First-principles data

Formula; Symmetry; Case; Functional; Remark; Result
(100)-oriented Ag2CuTaS4 surface; P-42m; -; r2SCAN; -; surface energy 0.36 J/m2
GaCr(BO3)2; R-3; temperature: 300, grain: 20; r2SCAN; without scattering by spins; "lattice thermal conductivity in its best direction at 300 K by the Boltzmann equation in r2SCAN 24.20 W/(m K); mean lattice thermal conductivity with one isotope of each element at 300 K by the Boltzmann equation in r2SCAN 23.75 W/(m K); lattice thermal conductivity along a at 300 K by the Boltzmann equation in r2SCAN 24.20 W/(m K); lattice thermal conductivity along b at 300 K by the Boltzmann equation in r2SCAN 24.20 W/(m K); lattice thermal conductivity along c at 300 K by the Boltzmann equation in r2SCAN 21.41 W/(m K)"
Be7Al2SiB2O15; R3m; -; r2SCAN; -; volume 8.1 Å³/atom
K2TlGaSn4; Cc; -; r2SCAN; -; formation energy -0.22 eV/atom